| crystal | symmetry | case | theory | remark | result |
|---|---|---|---|---|---|
| K₂SrIn₇ | Cmcm, orthorhombic | r2SCAN-optimized geometry with lattice parameters a < b < c | LAK + Boltzmann transport with a constant mean free path | the same calculation in r2SCAN missed its lab check | nH(295 K) from the magnitude of the mean Hall coefficient 0.995 ×10²² cm⁻³; Hall mobility μH at 295 K per nanometer of mean free path 1.45 cm² V⁻¹ s⁻¹ |
| 3R-Ta2CS2 | R-3m | r2SCAN structure | r²SCAN with spin–orbit coupling + Boltzmann transport with a constant mean free path | the same calculation in r2SCAN missed its lab check; without dispersion, so weakly bound layers or chains may lie too far apart; so anisotropic that a polycrystal's value can lie far from the mean; numerically unsure, as it hardly conducts in one direction | nH(295 K) from the magnitude of the mean Hall coefficient 2.87 ×10²² cm⁻³ |
| Sr₃Ge₂N₂ | P2₁/m, monoclinic | r2SCAN cell and atomic positions, with c > a > b | r²SCAN + Boltzmann transport with a constant mean free path | this method missed its lab check; so anisotropic that a polycrystal's value can lie far from the mean; numerically unsure, as it hardly conducts in one direction | nH(295 K) from the magnitude of the mean Hall coefficient 2.81 ×10²² cm⁻³ |
| CaAuCd | Pnma, orthorhombic | r2SCAN cell and atomic positions, with c > a > b | r²SCAN with spin–orbit coupling + Boltzmann transport with a constant mean free path | the same calculation in r2SCAN missed its lab check | nH(295 K) from the magnitude of the mean Hall coefficient 5.08 ×10²² cm⁻³; Hall mobility μH at 295 K per nanometer of mean free path 0.672 cm² V⁻¹ s⁻¹ |
| NbAu₂ | P6/mmm, hexagonal | r2SCAN lattice parameters and atomic positions | HSE06 + Boltzmann transport with a constant mean free path | the same calculation in r2SCAN missed its lab check; the lattice has imaginary phonons at 295 K in one or more functionals; so anisotropic that a polycrystal's value can lie far from the mean | nH(295 K) from the magnitude of the mean Hall coefficient 0.885 ×10²² cm⁻³; Hall mobility μH at 295 K per nanometer of mean free path 3.80 cm² V⁻¹ s⁻¹ |
| La₂InSi₂ | Pbam, orthorhombic | r2SCAN cell and atomic positions, with b > a > c | LAK + Boltzmann transport with a constant mean free path | the same calculation in r2SCAN missed its lab check; so anisotropic that a polycrystal's value can lie far from the mean | nH(295 K) from the magnitude of the mean Hall coefficient 0.543 ×10²² cm⁻³; Hall mobility μH at 295 K per nanometer of mean free path 3.53 cm² V⁻¹ s⁻¹ |
| LaOsSi3 | I4mm | r2SCAN structure | r²SCAN + Boltzmann transport with a constant mean free path | this method missed its lab check | nH(295 K) from the magnitude of the mean Hall coefficient 4.56 ×10²² cm⁻³; Hall mobility μH at 295 K per nanometer of mean free path 0.778 cm² V⁻¹ s⁻¹ |
| Sc₄Ir₇Ge₆ | Im3̄m, cubic | r2SCAN lattice parameters and atomic positions | LAK + Boltzmann transport with a constant mean free path | the same calculation in r2SCAN missed its lab check | nH(295 K) from the magnitude of the mean Hall coefficient 14.1 ×10²² cm⁻³; Hall mobility μH at 295 K per nanometer of mean free path 0.177 cm² V⁻¹ s⁻¹ |
| K₆ZnBi₅ | Pmmn, orthorhombic | relaxed using the r2SCAN functional, a the shortest axis and b the longest | HSE06 + Boltzmann transport with a constant mean free path | the same calculation in r2SCAN missed its lab check; without dispersion, so weakly bound layers or chains may lie too far apart; its Fermi surface is small, so slight doping could change this greatly; the mean Hall coefficient's sign depends on the scattering that is assumed; so anisotropic that a polycrystal's value can lie far from the mean; numerically unsure, as it hardly conducts in one direction | nH(295 K) from the magnitude of the mean Hall coefficient 0.139 ×10²² cm⁻³ |